Simulation summary

DFT-r2SCAN run on cubic MgSc2O4 (Fd-3m, no. 227) finished: bulk modulus = 156 GPa
DFT-r2SCAN run on tetragonal Rb3KBi4O12 (P4/mmm, no. 123) finished: formation energy = -1.19 eV/atom
DFT-r2SCAN run on Rb3ReO5 (P-3) finished: volume = 23.0 Å³/atom
r²SCANh run on K2CdSnTeSeS2 (P1) finished: volume = 29.2 Å³/atom
DFT-r2SCAN run on cubic ScTiPd6 (Fm-3m, no. 225) finished: shear modulus = 82 GPa, Young's modulus = 213 GPa
perturbation theory (r²SCAN) run on tetragonal GePoO4 (I4_1/a, no. 88), temperature: 900, bands: hse06, carriers: electrons, doping: 19 finished: electronic permittivity, as AMSET was given it = 5.6
r²SCAN+rVV10 run on cubic SiB4As3(221) surface (P-43m, no. 215) finished: surface energy = 1.82 J/m2
r²SCAN+U run on Ni2GeO4 (Fd-3m), temperature: 300 (remark: without scattering by spins) finished: lattice thermal conductivity in its best direction at 300 K by the Boltzmann equation in r2SCAN+U = 35.85 W/(m K), mean lattice thermal conductivity with one isotope of each element at 300 K by the Boltzmann equation in r2SCAN+U = 37.07 W/(m K), lattice thermal conductivity along a at 300 K by the Boltzmann equation in r2SCAN+U = 35.85 W/(m K), lattice thermal conductivity along b at 300 K by the Boltzmann equation in r2SCAN+U = 35.85 W/(m K), lattice thermal conductivity along c at 300 K by the Boltzmann equation in r2SCAN+U = 35.85 W/(m K)
DFT-r2SCAN run on tetragonal Fe2IrAg4Au5 (P4/mmm, no. 123) finished: formation energy = -0.06 eV/atom
DFT-HSE06 run on CuAu-ordered GaAs0.5P0.5 finished: theoretical least direct gap = 2.00 eV; vs lab value: GaAs0.5P0.5 (alloy, F-43m): smallest direct gap 2.04 eV (polycrystal, 1e+17 carriers per cm³, 300 K, electroreflectance)
DFT-r2SCAN run on orthorhombic PbIn2S4 (Pnma, no. 62) finished: formation energy = -0.75 eV/atom
DFT-r2SCAN run on monoclinic Lu2Sn4O7 (P2_1, no. 4) finished: bulk modulus = 32 GPa